Simulation summary

VMnCr (space group Cmmm), 1 + 1 superlattice | DFT (PBEsol) | density of states within about 0.4 eV of the Fermi level: 0.886 states/eV per atom